First-principles data

We ran r2SCAN+rVV10 on α-PbO (P4/nmm) (+2% uniaxial strain along [110], other dimensions held) and found that its E_strained − E_unstrained is 3.370 meV per atom and its uniaxial stress (tension positive) is 2.671 GPa.